Formula; Symmetry; System; Theory; D(E) averaged from about 0.2 eV below to about 0.2 eV above E_F [states/eV per atom]
RuMo₂V₃ (110) surface; P4/mmm, No. 123; film thickness 8.5 Å; r²SCAN+SOC; 0.861